DFT results

| Formula | Symmetry | expt. | Theory | Result |
|---|---|---|---|---|
| YZrB$_4$ | P6/mmm, #191 | - | PET-OMat-S (machine-learned potential) | shear modulus (Hill average) 189.2 GPa; Young's modulus (Hill average) 425.7 GPa; elastic constant C11 442.7 GPa; elastic constant C12 34.90 GPa; elastic constant C13 95.06 GPa; elastic constant C33 367.7 GPa |
| SrWO$_4$ | R$\bar{3}$m, #166 | SrWO4 (I41/a): refractive index = 1.8618 (at 589 nm, in the basal plane) | N12 | lowest optical phonon at the zone centre (negative if imaginary) -195.6 cm⁻¹; mean electronic relative permittivity 7.024; long-wavelength refractive index (mean over directions) 2.650; birefringence (extraordinary less ordinary index) -0.578 |
| Mg$_2$CuIn | Cmmm, #65 | - | DFT-PBEsol | lowest optical phonon at the zone centre (negative if imaginary) -54.77 cm⁻¹ |
| Sc$_3$CoAl$_3$Ga$_2$ | P$\bar{6}$2m, #189 | - | DFT-r2SCAN | resistivity from phonons at 300 K (in the basal plane) 32.30 μΩ cm; resistivity from phonons at 300 K (along c) 23.95 μΩ cm; electron-phonon coupling constant λ 0.247; electrons' mean free path at 300 K 8.813 nm |